First-principles data

Task: estimate the r²SCAN+rVV10 result for Lu2Al in No. 194.
Answer: theoretical electronic band gap 0.00 eV

Task: estimate the r2SCAN result for Ni4Be3Ge in No. 123.
Answer: theoretical electronic band gap 0.00 eV